Computed values

Crystal	Space group	System	Functional	Electronic DOS in a window of about ±0.2 eV centered on the Fermi energy [states/eV per atom]
LuRu<sub>2</sub>Si<sub>2</sub>	I4/mmm	(100) face, 6.2 Å film	r²SCAN	0.622